formula, space group, case, functional, E_vac − EF [eV]
orthorhombic Zr3NbMoMnGe3, P212121, (1 0 1) facet, DFT-r2SCAN, 3.76
rhombohedral RaAcS2, R-3m, (0001) facet, DFT-PBEsol, 2.46
hexagonal CdIn2N2, P63/mmc, (0001) facet, DFT-r2SCAN, 3.68
Li3Cu4O8, P-1, (20-1) surface, DFT-r2SCAN, 6.39